We ran transition-state theory on r2SCAN+rVV10 on the etch step (*CH2)Si(CH3)3 + H2O(g) → *CH3 + Si(CH3)3(OH)(g) (H2O breaking the last Si-C back bond) on α-cristobalite SiO2(101) with 4.9 single silanols per nm² (1.63 nm² cell) (remark: this method missed its lab check on barriers) and found that its log10 of the forward rate per vacant site (s⁻¹) from the gas at a reactant partial pressure of 1 Torr and 25 °C is -22.8, its log10 of the forward rate per vacant site (s⁻¹) from the gas at a reactant partial pressure of 1 Torr and 250 °C is -12.7, its log10 of the forward rate per vacant site (s⁻¹) from the gas at a reactant partial pressure of 1 Torr and 600 °C is -7.2, its log10 of the rate constant in s⁻¹ for passage from the adsorbed state through the TS at 25 °C is -22.3, its log10 of the rate constant in s⁻¹ for passage from the adsorbed state through the TS at 250 °C is -7.8 and its log10 of the rate constant in s⁻¹ for passage from the adsorbed state through the TS at 600 °C is -0.1.
We ran transition-state theory on PBEsol with r2SCAN+rVV10's prefactor on an individual Zn atom on the (111) surface of Au (remark: the same calculation in r2SCAN+rVV10 missed its lab check on barriers; only a scale, as the barrier is under 3 kT) and found that its rate constant k_hop(250 °C) per path, easiest direction is 2e+11 s⁻¹ and its rate constant k_hop(400 °C) per path, easiest direction is 3.3e+11 s⁻¹.
We ran r2SCAN with a full core hole on an O atom (of a hydroxyl; neighbours Ga at 1.88 Å (which has 4 O), Zn at 2.07 Å (5 O), Zn at 2.27 Å (5 O); H at 1.001 Å; 1.0 Å from the defect) at interstitial H (charge +1; as a hydroxyl; nearest metals Ga at 2.2 Å, Zn at 2.4 Å, Zn at 2.5 Å, Zn at 2.6 Å and Ga at 2.7 Å) in amorphous oxide of Ga and Zn in the atomic ratio 1:1 (1 eV broadening, energy scale calibrated to ZnO's measured peak) (remark: not checked against measurements; a learned potential made the glass) and found that its O K-edge peak absorption cross section (single peak) is 1.50 Mb.
We ran r2SCAN on HSE06 geometries on the Ge_Al–F_O pair in α-Al2O3 (charge +1, spin 1/2, about C1 symmetry, nucleus: O with 3 Al at 1.85 to 1.98 Å and 1 Ge at 2.13 Å, 2.13 Å from the atom with the most spin) (remark: this charge is never the stable one) and found that its ¹⁷O NQCC is 2.39 MHz and its N↑ − N↓ in the atom's Voronoi cell is 0.089 electrons.
When vacancy-assisted Rh migration in hexagonal Ti (P63/mmc) (on Ti's site, paired with a vacancy of Ti) is calculated with RPBE on r2SCAN geometries (remark: not checked against measurements), the E_b(solute–vacancy), with E_b > 0 for attraction is 0.18 eV.
We ran r²SCAN on a hexagonal Zr(10-10) slab (P63/mmc) (16.9 Å slab, relaxed in the 1×1 cell, cut between atomic planes 1.87 Å apart) (remark: r2SCAN probably overstates the clean faces' magnetism) and found that its vacuum work function is 3.73 eV. When Zr (phase not stated) is measured, the work function is 4.12 eV (Richardson plot, bulk metal, thermionic emission).
When the Ag_i defect in tetragonal Zn2SnO4 (P4122) is calculated with DD-RSH-CAM (remark: the guest may have taken a host atom's site), the shortest Ag–O bond length, q = +4 is 1.95 Å and the shortest Ag–O bond length, q = +3 is 2.11 Å.
We ran PBE0-D3(BJ) on r2SCAN+rVV10 geometries on the reaction Si-O + NH3 → Si-NH2 + H-O of one molecule with one Si-O bond in amorphous La2Si2O7 (at one 1.71 Å bond picked as typical, with the attacked Si bonded to 4 O, and the leaving O to 2 Si and 1 La at angles of 88° and 127° to the bond) (remark: barely checked against measurements; a learned potential made the glass; other bonds change too; probably about 0.2 eV too low, to judge by coupled cluster on molecules; the search is unsure in glasses with a metal; the highest of 2 saddles; includes the molecule's move from another atom, where it may react more easily; a higher saddle may lie on the way) and found that its E_act with respect to the molecule's most favorable state next to the bond is 1.59 eV.
We ran r2SCAN on HSE06 geometries on the O_i–Si_Zr pair in monoclinic ZrO2 (charge +1, spin 1/2, about C1 symmetry) and found that its total spin-up minus spin-down population of the O atoms is 1.01 electrons, its total spin-up minus spin-down population of the Si atoms is -0.01 electrons and its total spin-up minus spin-down population of the Zr atoms is 0.00 electrons.
We ran GGA-PBEsol on Ruddlesden-Popper Sr5Ti4O13 with 1 Ti replaced by Sn per 2 formula units (stress-free, space group P1, the ideal Ruddlesden-Popper cell's axes a ≤ b) (remark: the same calculation in r2SCAN+rVV10 missed its lab check; functionals disagree on whether it's polar; the cell is polar, so this may be a frozen ferroelectric's response) and found that its soft phonon frequency for polarization along a is 25 cm⁻¹, its b-axis soft-mode frequency is 31 cm⁻¹, its c-axis soft-mode frequency is 123 cm⁻¹, its proportion of the ionic dielectric response along a arising from the soft phonon is 0.12, its proportion of the ionic dielectric response along b arising from the soft phonon is 0.27 and its c-axis soft-mode contribution normalized to the c-axis ionic dielectric constant is 0.10.
We ran PBEsol ΔSCF on HSE06 geometries on an O atom (bonded to 3 Al at 1.81 to 1.87 Å; 2.6 Å from the defect's centre; 1.5 Å into the amorphous Al2O3 from the interface) at an O vacancy with added F (charge +1; 1.0 Å into the amorphous InGaZn4O7 from the interface) in a stack of amorphous Al2O3 on an amorphous InGaZn4O7 substrate (remark: atoms' shifts narrowly missed their lab check; one small model of the interface; includes a wider rearrangement of the stack) and found that its O 1s core-level shift relative to the same atom in the defect-free structure is 1.12 eV, its initial-state part of the defect-induced O 1s BE shift (same atom, with vs. without the defect) is 0.77 eV and its screening part of the defect-induced O 1s core-level shift (same atom, with vs. without the defect) is 0.35 eV.
We ran HSE on C-site N complexed with H in the vicinity of the interface between SiO2 and basal-plane 4H-SiC (3.9 Å into the 4H-SiC from interface 1, the Si face, (0001), of 4H-SiC against SiO2) (remark: one site in one model; the passivant doesn't stay bonded at the defect; not checked against measurements) and found that its binding energy (bound if positive) versus interstitial H at a depth of 7.0 Å in 4H-SiC, Fermi energy at mid-gap of 4H-SiC is 0.51 eV and its H binding energy, interstitial reference 7.0 Å into the 4H-SiC (positive = bound), n-type limit with E_F at the 4H-SiC CBM is 0.96 eV.
We ran ωB97M-V/SMD//B3LYP-D4 on the aqueous cleavage of the Ge-Si bond of Ge(OH)2-Si on an edge of a ten-atom cage cut from silicon and capped with H, as on a (100) face, with Si elsewhere (a cluster model of SiGe) by F⁻ (3 further explicit waters, etchant at 1 mol/L, associative path) (remark: this method missed its lab check; no saddle was found, so a constrained structure stands in for it) and found that its Gibbs free energy of TS2 (Ge–Si bond cleavage) relative to the separated reactants at 25 °C is 94.6 kJ mol⁻¹.
When the Ni_i defect in diamond-cubic Ge (at the measured lattice, charge 0) is calculated with r²SCAN, the avg. Bader charge (6 Ge sites, 2.4 Å from defect center) is -0.03 e, the Bader charge on a single Ge atom at 3.6 Å from the defect centre is 0.01 e, the avg. Bader charge (7 Ge sites, 3.7 Å from defect center) is 0.01 e and the avg. Bader charge (3 Ge sites, 4.7 Å from defect center) is 0.03 e.
When an ordered monolayer of the phosphonic acid C11H23O3P (R-PO(OH)2 → RPO3H* + ½ H2, R = undec-10-enyl) on clean Rh(111) (3.22 molecules per nm², 1 per cell) is calculated with optB88-vdW on rev-vdW-DF2 geometries (remark: not checked against measurements), the grafting energy per molecule from the vapour onto the ungrafted surface (favourable when negative) is -2.73 eV.
When the reaction CoCp(CO)2* → CoCp(CO)* + CO* on Co/Si-terminated CoSi(100) precovered with 5.1 I per nm² (1.56 nm² cell) is calculated with RPBE//rev-vdW-DF2 (remark: the reactant is unbound in this method, so this means little), the reaction barrier measured from the adsorbed reactant is 0.57 eV.
We ran PBEsol ΔSCF on r2SCAN+rVV10 geometries on a surface O atom (bonded to H and Ga, and to Zn of the adsorbate; donating an H bond to O; level with the adsorbate-free surface's top heavy atom; one of 3 alike) beside the adsorbed product of the step O-H* + ZnEt2 → O-ZnEt* + C2H6 on OH/H2O-terminated GaN(0001) (3:1, one adsorbate on each top Ga atom) (coverage 0.95 per nm²) (remark: its lab check passed, but had no case like this; the slab has an unscreened polarization field; the surface is metastable, as it has a lower form; the slab's own field lowers the top's lines by roughly 0.2 eV against the substrate's; the product may have lower forms) and found that its O 1s core ionization energy (relative to the vacuum level of the surface with no adsorbate, calibrated using one experimental peak) is 536.25 eV.
When the gas-phase ligand exchange Ni(CH2CHCH2)Cp + SiF4 → NiCpF + SiF3CH2CHCH2 is calculated with PBE0-D3(BJ)//ωB97X-D3(BJ) (remark: not checked against measurements), the TS enthalpy at 298 K vs. separated reactants (triplet path, step 1 of 2) is 91.2 kJ mol⁻¹.
We ran r²SCAN on an O atom (bonded to 4 In; 2.27 Å from the defect) at an O vacancy (charge +2; the missing O was bonded to 4 In; nearest metals In at 2.0 Å, In at 2.6 Å, In at 2.6 Å, In at 2.7 Å and In at 3.6 Å) in a-InGaZnO (In:Ga:Zn = 4:1:1) (remark: not checked against measurements; a learned potential made the glass; includes a lasting rearrangement of the glass; without the cell's charged background, about 0.2 eV higher per unit of positive charge; with the core hole its sign may differ) and found that its O 1s binding energy shift in the initial-state approximation, relative to the O mean in the pristine film is 0.63 eV and its ΔE_B(O 1s, initial state) with respect to the same site in the defect-free cell is 0.49 eV.
When an O atom (bonded to 2 In, 1 Ga and 1 Zn at 1.85 to 2.21 Å) in a-InGaZnO (In:Ga:Zn = 3:1:1) (defect-free, quenched sample 7) is calculated with LAK on r2SCAN geometries (remark: such values missed their lab check; a learned potential made the glass; the sign means little, as η is near 1), the ¹⁷O C_Q is 1.87 MHz.
We ran r2SCAN ΔSCF on r2SCAN+rVV10 geometries on a Si atom (in F3Si; bonded to 3 F, and to Ge of the surface) of reacted SiF4 (split into F3Si (on Ge) and F (on Si)) on clean p(2×2)-reconstructed Si0.5Ge0.5(100) surface with asymmetric dimers (coverage 0.82 per nm²) (remark: not checked against measurements; one random arrangement of the alloy; other products may be lower) and found that its Si 2p3/2 binding energy shift relative to Si bonded to 4 F in gas-phase SiF4 is -4.03 eV, its Si 2p3/2 initial-state shift vs. Si bound to 4 F in SiF4(g) is -0.89 eV and its final-state effect on the Si 2p3/2 core-electron binding energy shift from Si bonded to 4 F in gaseous SiF4 is -3.14 eV.
When a single W impurity atom in a bond-switched amorphous SiO2 network at ordinary density (charge +2, Fermi level at mid-gap, mean over cells' lowest sites) is calculated with PBEsol on r2SCAN geometries (remark: not checked against measurements; the glass is a bond-switching model), the E_sol vs. bulk W is 7.66 eV and the solution energy referenced to the isolated W atom is -1.48 eV.
When the aqueous equilibrium [In(H2O)6]³⁺ + C5H8NO2⁻ ⇌ [In(C5H8NO2)(H2O)4]²⁺ + 2 H2O (ligand, in any protonation state: L-prolinate) is calculated with PBE0-D3(BJ)/SMD//B3LYP-D4 with no outer waters (remark: the same calculation in ωB97M-V/SMD missed its lab check; the method's mean absolute error on like measurements is 10.0 log units), the lg K for complex formation at 25 °C is 20.0.
We ran rev-vdW-DF2 with HSE06 band edges on the La_Bi defect in ferroelectric SrBi2Ta2O9 (with the pure elements as reservoirs) (remark: not checked against measurements) and found that its formation energy ΔE_f with the Fermi level at the center of the bandgap is -5.75 eV and its ground-state defect charge for E_F − E_V = E_g/2 is 0.00 e.